Calculated properties

Calculations on one N2 molecule in As2Se3 (amorphous) (at one cell's lowest site, centred 2.76 Å from the nearest atom of the undisturbed glass, closest contact N to Se 3.13 Å, at rest) with r²SCAN+rVV10 (remark: a learned potential made the glass) yield a Bader charge of the molecule of -0.10 e, a bond length in the molecule of 1.115 Å, a largest displacement of an atom of the glass of 0.86 Å and a strain energy of the glass of 0.13 eV. With r²SCAN+rVV10, we obtain for one triplet O2 molecule in amorphous SiOₓ with x = 1.75 (modelled as Si40O70) (at one cell's bottleneck, in a ring of 8 Si and 8 O atoms, centred 2.3 Å from the nearest atom of the undisturbed glass, closest contact O to O 2.65 Å, at the transition state) (remark: the glass is a bond-switching model; the search can miss sites where the gas takes an electron or reacts) a Bader charge of the molecule of -0.02 e, a share of the free molecule's spin that stays on it of 0.99, a bond length in the molecule of 1.223 Å, a largest displacement of an atom of the glass of 0.32 Å and a strain energy of the glass of 0.12 eV. With r²SCAN+rVV10, we obtain for one Cl2 molecule in amorphous SiO2 (OH/Si = 1/6, modeled as Si36O75H6) (at one cell's lowest site, centred 3.23 Å from the nearest atom of the undisturbed glass, closest contact Cl to H 2.95 Å, at rest) (remark: the glass is a bond-switching model) a Bader charge of the molecule of 0.01 e, a bond length in the molecule of 1.985 Å, a largest displacement of an atom of the glass of 0.10 Å and a strain energy of the glass of 0.01 eV. Calculations on one Cl2 molecule in TiSi2O6 (amorphous) (at one cell's bottleneck, in a ring of 2 Ti, 4 Si and 6 O atoms, centred 2.27 Å from the nearest atom of the undisturbed glass, closest contact Cl to O 2.69 Å, at the transition state) with r²SCAN+rVV10 (remark: a learned potential made the glass; bonds of the glass change; for the intact gas, which may also react with the glass) yield a Bader charge of the molecule of 0.02 e, a bond length in the molecule of 1.985 Å, a largest displacement of an atom of the glass of 0.95 Å and a strain energy of the glass of 0.89 eV.